Computed values

SrGe(BO3)2 (space group No. 148) was studied in r2SCAN, where its C15 equals -24.5 GPa. CaCoPdGe2 (space group No. 119) was studied in r2SCAN, where its C11 equals 161 GPa, its C12 equals 42.8 GPa, its C13 equals 68.5 GPa, its C33 equals 157 GPa, its C44 equals 51.0 GPa and its C66 equals 44.2 GPa. Ti2Pt2Zn (space group No. 127) was studied in r2SCAN, where its C11 equals 218 GPa, its C12 equals 168 GPa, its C13 equals 141 GPa, its C33 equals 218 GPa, its C44 equals 68.8 GPa and its C66 equals 76.4 GPa. Ba8SrAu4 (space group No. 12) was studied in r2SCAN, where its C44 equals 7.2 GPa, its C55 equals 6.3 GPa, its C66 equals 5.6 GPa, its C15 equals 1.0 GPa, its C25 equals 2.9 GPa and its C35 equals -0.2 GPa. CuZr4Se8 (space group No. 216) was studied in r2SCAN, where its C11 equals 82.9 GPa, its C12 equals 43.6 GPa and its C44 equals 30.7 GPa. γ-disodium hexafluorozirconate was studied in r2SCAN, where its C46 equals 2.7 GPa. Within r²SCAN+rVV10, MnGaSe3 (space group No. 36) is found to have a C44 of 7.5 GPa, a C55 of 26.3 GPa and a C66 of 13.9 GPa. Within r²SCAN+rVV10, VTeSe4 (space group C2/m) is found to have a C44 of 42.9 GPa, a C55 of 13.9 GPa, a C66 of 5.5 GPa, a C15 of -0.9 GPa, a C25 of -2.5 GPa and a C35 of -14.9 GPa.